Calculated properties

a-InGaZnO (In:Ga:Zn = 3:2:1), In atom (bonded to 5 O at 2.05 to 2.18 Å), quenched sample no. 6, free of defects by r2SCAN (remark: such values missed their lab check, which had only other elements; a learned potential made the glass) → ¹¹⁵In C_Q 147 MHz, asymmetry ηQ of the quadrupole coupling tensor 0.65
amorphous In-Ga-Zn oxide (In:Ga:Zn = 4:1:1), In atom (bonded to 6 O; 3.82 Å from the defect) at an O vacancy holding one H (charge -1; as H on metal; the missing O was bonded to 4 In; nearest metals In at 1.6 Å, In at 2.0 Å, In at 2.3 Å, In at 2.7 Å and In at 3.8 Å) by HSE06 on r2SCAN geometries (remark: such values missed their lab check, which had only other elements; a learned potential made the glass; it may ionize in a larger cell; metals trap two of the electrons, and in HSE06 such forms are almost never as stable as charge +1; the sign means little, as η is near 1) → ¹¹⁵In C_Q 202 MHz
amorphous In-Ga oxide (In:Ga = 3:1), In atom (bonded to 6 O; to 7 O without the defect; 2.60 Å from the defect) at interstitial H (charge -1; as a hydroxyl; nearest metals In at 2.5 Å, In at 2.5 Å, In at 2.6 Å, In at 2.8 Å and In at 3.2 Å) by LAK on r2SCAN geometries (remark: such values missed their lab check, which had only other elements; a learned potential made the glass; metals trap two of the electrons, and in HSE06 such forms are almost never as stable as charge +1; includes a lasting rearrangement of the glass) → ¹¹⁵In C_Q 149 MHz
a-InGaZnO (In:Ga:Zn = 10:1:1), In atom (bonded to 5 O; 3.94 Å from the defect) at an O vacancy holding one H (charge +1; as H on metal; the missing O was bonded to 3 In and 1 Zn; nearest metals In at 2.2 Å, In at 2.3 Å, Zn at 2.7 Å, In at 2.7 Å and Zn at 3.6 Å) by LAK on r2SCAN geometries (remark: such values missed their lab check, which had only other elements; a learned potential made the glass) → ¹¹⁵In C_Q 178 MHz